{"compound": "rock-salt TaC (001) surface", "system": "11.1 Å film", "method": "DFT-PBEsol", "density of states within about 0.2 eV of the Fermi energy [states/eV per atom]": 0.329}
{"compound": "1T-TiSe2", "space_group": "P-3m1", "system": "sheet, 4 layers", "method": "DFT (LDA)", "E_vac − EF [eV]": 5.63}
{"compound": "HfNbO4", "space_group": "I41/a", "method": "DFT (r2SCAN)", "remark": "doubtful", "density of states within about 0.4 eV of the Fermi energy [states/eV per atom]": 0.604}
{"compound": "Cd6TeSSe4", "space_group": "Cm", "method": "DFT-PBE", "calculated bandgap energy [eV]": 0.35}
{"compound": "PbSbAsO6 (11-20) surface", "space_group": "P312", "system": "10.4 Å film", "method": "MACE-MPA-0 (machine-learned potential)", "surface formation energy [J m-2]": 0.70}
{"compound": "Na6MgO4", "space_group": "P63mc", "method": "hybrid DFT (HSE06)", "calculated maximum gap around the Fermi energy [eV]": 3.523, "calculated HOMO-LUMO energy gap ΔEHL [eV]": 3.523}
{"compound": "β-CuGaO2", "system": "neutral vacancy on the Ga sublattice, 32-atom cell", "method": "DFT-PBE", "net μ_spin per cell [μ_B]": 2.999, "maximum site-projected spin moment [μ_B]": 0.346}
{"compound": "GeSi5", "space_group": "P3m1", "method": "HSEsol", "calculated bandgap energy [eV]": 1.08}
{"compound": "ordered Sn0.375Si0.625", "space_group": "P3m1", "method": "DFT (LDA)", "density of states within about 0.4 eV of the Fermi energy [states/eV per atom]": 0.167}
{"compound": "ScAlN2", "space_group": "I41/amd", "system": "(001) surface, 6.3 Å film", "method": "LAK", "ionization potential [eV]": 3.98}
{"compound": "LaYGeI2", "space_group": "R3m", "method": "PET-OMAD-S+D3(BJ) (machine-learned potential)", "remark": "without LO-TO splitting", "highest-frequency Γ mode without LO–TO splitting [1/cm]": 206}
{"compound": "ScFeGe", "space_group": "P31m", "system": "Cr atom occupying a Fe lattice site, 1 in 9", "method": "DFT (r2SCAN)", "density of states within about 0.4 eV of the Fermi energy [states/eV per atom]": 0.528, "spin polarisation near the Fermi level [%]": -23.34, "net μ_spin per cell [μ_B]": 23.14, "maximum site-projected spin moment [μ_B]": 2.903}
{"compound": "WS2", "system": "sheet", "method": "HSEsol", "ionization potential [eV]": 6.13}
{"compound": "ordered MnSe0.5Te0.5", "space_group": "R3m", "method": "PET-OMat-S (machine-learned potential)", "remark": "not the ground state; without LO-TO splitting", "highest-frequency Γ mode without LO–TO splitting [1/cm]": 204}
{"compound": "ordered Ba0.5Sr0.5Zr0.5Ti0.5O3", "space_group": "P42/m", "method": "DFT-PBEsol", "a [Å]": 5.705, "c lattice constant [Å]": 8.088}
{"compound": "ordered Sn0.25Ge0.25Si0.5O2", "space_group": "P1", "method": "PBE+D3(BJ)", "direction-averaged hole mass mh (harmonic mean) [m_0]": 3.103}
{"compound": "SrPbHf2Si6O18", "space_group": "P312", "method": "DFT (r2SCAN)", "ΔEf [eV/atom]": -3.18}
{"compound": "beta-HgS (110) surface", "system": "8.4 Å film", "method": "WC", "conduction band minimum below the vacuum level [eV]": 4.38}
{"compound": "1T-RhTe2 (10-10) surface", "system": "10.2 Å film", "method": "DFT (r2SCAN)", "remark": "doubtful", "density of states within about 0.2 eV of the Fermi energy [states/eV per atom]": 0.434}
{"compound": "PbSnI4", "space_group": "P2/m", "method": "GLLB-SC", "direction-averaged hole mass mh (harmonic mean) [m_0]": 0.738}
{"compound": "CdHfO3", "space_group": "R3c", "system": "neutral vacancy on the Hf sublattice, 70-atom cell", "method": "DFT (r2SCAN)", "net μ_spin per cell [μ_B]": 4, "maximum site-projected spin moment [μ_B]": 0.492}
{"compound": "GeSb2Se2Te2", "space_group": "R-3m", "system": "(10-11) surface, 10.6 Å film", "method": "DFT (r2SCAN)", "mean nearest-neighbour (NN) spacing [Å]": 2.711, "slab thickness d between the centres of the outermost atoms [Å]": 11.41, "closest atom–atom distance [Å]": 2.497}
{"compound": "Hf5Nb3C8", "space_group": "P4/mmm", "method": "revPBE", "density of states within about 0.4 eV of the Fermi energy [states/eV per atom]": 0.239}
{"compound": "body-centered cubic Nb (110) surface", "system": "11.5 Å film", "method": "DFT-PBE", "calculated bandgap energy [eV]": 0.00, "measured": "bulk Nb (Im-3m): band gap = 0 eV (a metal, no gap)"}